{"compound": "Zn3Cu", "space_group": "P63/mmc", "method": "HSEsol+SOC", "DOS within ~0.2 eV of EF [states/eV per atom]": 0.155}
{"compound": "InTi6Ge", "space_group": "P-6m2", "method": "MS2", "DOS within ~0.2 eV of EF [states/eV per atom]": 0.757}
{"compound": "Zn3AuPd2", "space_group": "P4/mmm", "system": "(001) biaxial strain, ε = +1.5%", "method": "optB86b-vdW", "DOS within ~0.2 eV of EF [states/eV per atom]": 0.323, "strain energy [meV/atom]": 1.273, "mean in-plane stress (negative in compression) [GPa]": 1.210}
{"compound": "Au5Sr", "space_group": "P6/mmm", "system": "with the lattice vectors of SrPt5", "method": "SCAN", "DOS within ~0.2 eV of EF [states/eV per atom]": 0.357}
{"compound": "CuPd3Mn4", "space_group": "P4/mmm", "method": "DFT (r2SCAN)", "remark": "not the ground state; doubtful", "DOS within ~0.2 eV of EF [states/eV per atom]": 0.321, "spin polarization P close to the Fermi level [%]": -18.87}
{"compound": "ZrSi2", "space_group": "Cmcm", "system": "at 9 GPa", "method": "MS-PBEl", "DOS within ~0.2 eV of EF [states/eV per atom]": 0.190}
{"compound": "Al2LaBaGe2", "space_group": "P-3m1", "method": "hybrid DFT (HSE06)", "DOS within ~0.2 eV of EF [states/eV per atom]": 0.397}
{"compound": "RuNb2TaN4", "space_group": "P3m1", "method": "DFT-PBEsol", "DOS within ~0.2 eV of EF [states/eV per atom]": 0.475}
{"compound": "NbHfCN", "space_group": "I41md", "method": "hybrid DFT (HSE06)", "DOS within ~0.2 eV of EF [states/eV per atom]": 0.234}
{"compound": "PdSbAs", "space_group": "Pmn21", "method": "DFT (LDA)", "DOS within ~0.2 eV of EF [states/eV per atom]": 0.407}
{"compound": "V4N3", "space_group": "I4/mmm", "system": "with the lattice vectors of Nb4N3", "method": "DFT-PBEsol", "DOS within ~0.2 eV of EF [states/eV per atom]": 0.966}
{"compound": "CuCa2B", "space_group": "R3m", "method": "DFT (r2SCAN)", "DOS within ~0.2 eV of EF [states/eV per atom]": 0.636, "Drude ħω_p (rms average over x, y and z) [eV]": 3.633, "Drude plasma frequency for light polarized in the basal plane [eV]": 4.165, "c-axis Drude plasma frequency [eV]": 2.216, "ρ × λ (directional average) [10⁻¹⁶ Ω m²]": 19.56, "product of resistivity and electron mean free path in the ab plane [10⁻¹⁶ Ω m²]": 15.92}
{"compound": "Hf2ZnN", "space_group": "P63/mmc", "system": "at 1.5 GPa", "method": "rev-vdW-DF2", "DOS within ~0.2 eV of EF [states/eV per atom]": 0.387}
{"compound": "InBaSr2", "space_group": "P4mm", "method": "MS1", "DOS within ~0.2 eV of EF [states/eV per atom]": 0.711, "average vF [10⁵ m/s]": 3.418}
{"compound": "SnMnAg2Se4", "space_group": "I-42m", "method": "DFT-PBEsol", "DOS within ~0.2 eV of EF [states/eV per atom]": 0.176, "spin polarization P close to the Fermi level [%]": 26.98, "maximum local spin moment [μB]": 4.077}
{"compound": "PdNO2F6", "space_group": "Cmmm", "system": "at 1.5 GPa", "method": "r2SCAN+D3(BJ)", "DOS within ~0.2 eV of EF [states/eV per atom]": 0.501, "spin polarization P close to the Fermi level [%]": -92.19, "maximum local spin moment [μB]": 0.375}